Li4Zn3Pb (I-42d) by DFT (r2SCAN) → density 5.62 g/cm³, energy above competing phases 12 meV/atom, cohesive energy 1.96 eV/atom, states at Fermi level 0.21 per eV per atom
CrHF2 (I41/amd) by r²SCAN+U → density 2.58 g/cm³
Mn2Ni2AsP (P-4m2) by DFT (r2SCAN) → density 6.56 g/cm³, energy above competing phases 84 meV/atom, cohesive energy 4.11 eV/atom, states at Fermi level 0.27 per eV per atom
PrRu2Al2B (P4/mmm) by DFT (PBE) → density 6.77 g/cm³, energy above competing phases -61 meV/atom, states at Fermi level 0.41 per eV per atom